Calculated properties

orthorhombic WO3 (Pbcn), -1% [100] uniaxial strain | HSE06 | cell parameter a: 7.493 Å | lattice constant b: 7.769 Å | length of lattice vector c: 7.618 Å | density: 6.945 g/cc | mean distance to the closest neighbouring atom: 1.775 Å | d_min(W–first shell): 1.751 Å; vs experiment: unstrained WO3 (orthorhombic, Pbcn): density 7160 kg/m³ (298 K)
NaBrF2 (P6_3/mmc), -0.5% [0001] uniaxial strain | HSE06 | computed bandgap energy: 3.21 eV